Calculated properties

CsAgF$_3$ (No. 140)
functional: WC
density of states within about 0.2 eV of the Fermi level: 0.225 states/eV per atom

TiPdNi$_2$Si$_4$ (No. 6)
functional: DFT (PBE)
density of states within about 0.4 eV of the Fermi level: 0.546 states/eV per atom

Ta$_3$GeSi$_5$ (No. 5)
functional: r2SCAN+rVV10
density of states within about 0.4 eV of the Fermi level: 0.290 states/eV per atom

Ti$_2$GeSi$_3$ (No. 5), (100) facet, film thickness 8.5 Å
functional: SevenNet-0 (machine-learned potential)
surface energy: 1.13 J/m²

TiMoN$_2$ (No. 187), (11$\bar{2}$0) facet, film thickness 8.5 Å
functional: DFT (PBEsol)
density of states within about 0.2 eV of the Fermi level: 0.525 states/eV per atom

HfTiO4 (Pc)
functional: HSEsol
computed band gap: 4.43 eV
expt.: HfTiO4 (orthorhombic, Pbcn): optical gap 3.42 eV (film, as deposited, indirect allowed transition, XPS Hf:Ti 0.48:0.52, optical absorption)

InAlN$_2$ (No. 156), C replacing N (C$_{N}$) (next to 1 Al and 3 In), 12.5% C doping
functional: r2SCAN meta-GGA
lattice constant a: 3.304 Å
lattice constant c: 5.542 Å
mean distance from the doped site to its 4 nearest neighbours: 2.077 Å
change in volume per atom: 1.171 %

WMo₂ReS₈ (Pmm2, #25), neutral S-on-Mo antisite defect (S_Mo) (site 1 of 2), 24-atom cell, from the pure elements
functional: r2SCAN+D3(BJ)
formation energy: 4.89 eV

Ti$_2$Ta$_2$NbVC$_6$ (No. 38)
functional: r2SCAN meta-GGA
lattice constant a: 4.388 Å
lattice constant b: 4.389 Å
lattice constant c: 13.15 Å

BaSrBi (Imm2), (010) surface, 10.6 Å film
functional: DFT (PBE)
electron affinity: 1.01 eV

TiGe$_2$O$_6$ (No. 5)
functional: WC
remark: doubtful: it includes the strain energy of another functional's geometry
formation energy: -2.07 eV per atom

gadolinium mononitride (GdN), (001) film, approx. thickness 10 Å, Y instead of the outermost Gd
functional: DFT (PBE)
mean distance to the nearest neighbour: 2.344 Å
height between the outermost atoms: 7.285 Å
distance from a replaced site to the nearest atom of the rest of the film: 2.338 Å